Task: estimate the r2SCAN-D4/SMD//B3LYP-D4 result for the aqueous cleavage of the Si-N bond of SiF3-N(SiH3)2 (a cluster model of silicon nitride) by F⁻ (6 further explicit waters, etchant at 1 mol/L, associative path) (remark: this method missed its lab check; the change with temperature is unreliable; ωB97M-V's Si-N barriers are far below those from measured etch rates).
Answer: log10 k (Eyring, per bond, k in s⁻¹, 80 °C, 1 M etchant) 7.5

Q: What does r2SCAN+rVV10//rev-vdW-DF2 give for SiH3SiH2 on Ru/Si-terminated CsCl-type RuSi(110) precovered with 14.4 Si atoms per square nanometre (0.97 nm² cell) (remark: the same calculation in rev-vdW-DF2 missed its lab check on clean surfaces; the surface itself rearranges; a bond is so stretched that an adsorbate may be little more than its pieces; an adsorbed state may be short-lived; the clean surface was searched harder than the layer)?
A: The ΔE_ads relative to the clean surface (positive = weaker adsorption) is 2.14 eV.

Q: What does r2SCAN+rVV10//rev-vdW-DF2 give for the reaction HCOOH* → HCO* + OH* on Ir(211) precovered with 1.6 acac per nm² (1.82 nm² cell, acac: acetylacetonate) (remark: the same calculation in rev-vdW-DF2 missed its lab check on clean surfaces' barriers; the layer has a lower arrangement that the search missed; counts from the reactant's rearranged layer; the top may be too high, as its layer is in a higher form than the reactant's; the search may have missed a lower arrangement of the layer; any barrier to entering the layer is left out)?
A: The transition-state level on the energy profile, with the gas-phase reactant as zero is -0.56 eV.

Q: What does HSE06 hybrid DFT give for the vacancy-Mg pair (V(O)–Mg(Hf)) in HfZrO4 [Pc] (polar orthorhombic phase, Hf and Zr in alternate (001) planes, charge +1, spin 1/2, on the O site with 2 Hf and 1 Zr at a mean 2.11 Å, about C1 symmetry, nucleus: Hf with 7 O at 2.03 to 2.28 Å, 3.16 Å from the atom with the most spin) (remark: this charge is never the stable one; the isotropic part lacks core polarization)?
A: The ¹⁷⁷Hf Fermi contact hyperfine interaction is -1.31 MHz and the ¹⁷⁷Hf anisotropic hyperfine parameter b (A∥ = a + 2b) is 0.12 MHz.

Task: estimate the harmonic transition-state theory on r2SCAN+rVV10//rev-vdW-DF2 result for the reaction Rh(C2H4)2(acac)* → Rh(CH3C(O)CHC(CH2)O)(C2H4)2* + H* on Rh(111) precovered with 5.7 NH per nm² (1.57 nm² cell, acac: acetylacetonate) (remark: the same calculation in rev-vdW-DF2 missed its lab check on clean surfaces' barriers; the barrier may be far too high, as the path may not begin at the reactant's lowest pose; any barrier to entering the layer is left out; the slab's lower magnetic state isn't used; may be too fast, as any rise to the separated fragments isn't counted).
Answer: log10 of the unblocked reaction probability per gas-surface encounter at 300 °C (no blocking by the layer) -0.4

Task: estimate the DD-r2SCAN result for a N substitutional on O (N(O)) in cuprite Cu2O (net spin 2 μB at charge +1 and 1 μB at charge 0) (remark: such values missed their lab check).
Answer: E_rel (q = +1, from the q = 0 geometry) 0.07 eV, S (q = +1, from the q = 0 geometry) 5.1, effective phonon frequency ħΩ for charge state +1 in the +1/0 configuration coordinate diagram 7 meV, E_rel (q = 0, from the q = +1 geometry) 0.07 eV, S (q = 0, from the q = +1 geometry) 4.9 and effective phonon frequency ħΩ for charge state 0 in the +1/0 configuration coordinate diagram 7 meV

Q: What does DFT (PBEsol) give for a 3-atom Re cluster on W(110), with half a layer of O in threefold hollows (2×1) (lowest form found, including any reaction with the surface) (remark: the same calculation in r2SCAN+rVV10 missed its lab check; it reacts with the surface, and a lower structure may well be missing)?
A: The E_b/n relative to isolated adatoms (positive = attractive) is 1.43 eV, the ΔE per atom relative to bulk metal is 1.65 eV and the energy released per atom on forming the adsorbed cluster from free gas-phase atoms (positive if exothermic) is 7.14 eV.

Q: What does r2SCAN meta-GGA give for an O atom (bonded to 3 Ga; 3.63 Å from the defect) at an O vacancy holding one H (charge -1; as H on metal; the missing O was bonded to 2 Ga and 1 Zn; nearest metals Zn at 1.6 Å, Ga at 1.7 Å, Ga at 1.9 Å, Ga at 3.2 Å and Ga at 3.2 Å) in a-In–Ga–Zn–O with cation ratio In:Ga:Zn = 1:4:1 (remark: not checked against measurements; a learned potential made the glass; metals trap two of the electrons, and in HSE06 such forms are almost never as stable as charge +1; without the cell's charged background, about 0.2 eV higher per unit of positive charge; with the core hole its sign may differ)?
A: The O 1s binding energy shift without final-state effects, relative to the O average in the defect-free film is 0.85 eV and the defect-induced initial-state shift in the O 1s binding energy of the same atom is -0.04 eV.

Task: estimate the binary-encounter-Bethe (BEB) theory on G0W0 levels//ωB97X-D3(BJ) result for gaseous RuCpEt(CO) (name: carbonyl(cyclopentadienyl)(ethyl)ruthenium) (remark: not checked against measurements).
Answer: total electron-impact ionization cross section at the peak 28.5 Å² and peak position of the electron-impact ionization cross section 74 eV

Task: estimate the HSE06+D3(BJ) result for a near-interface hydrogen interstitial in a-HfO2/ML-WSe2 (0.4 Å into the monolayer WSe2 from interface 2, bonded to 1 O at charge +1, bonded to 2 Hf at charge -1) (remark: one site in one model).
Answer: total spin magnetisation in charge state +1 0.00 μ_B, closest-neighbor bond length of the H atom, to O, charge state +1 0.957 Å and IAO charge of the H atom, charge state +1 0.36 e

Task: estimate the RPBE//r2SCAN+rVV10 result for the reaction CoCl* + F* + HCl(g) → CoCl2* + HF(g) at a top Co atom (originally bonded to 5 F) on (110) facet of CoF2 (1.25 nm² cell) (remark: not checked against measurements; a structure isn't fully relaxed; its electronic state is in doubt).
Answer: ΔE_uptake of the ligand -0.03 eV

Q: What does rev-vdW-DF2 give for CH3CH2I on CO-precovered Mo(110) (10.7 CO/nm²) (1.12 nm² cell)?
A: The adsorbate net charge from Bader charge analysis is 0.28 e, the work function shift upon adsorption is -1.01 eV and the upper end of the adsorbate's harmonic vibrational spectrum is 3126 1/cm.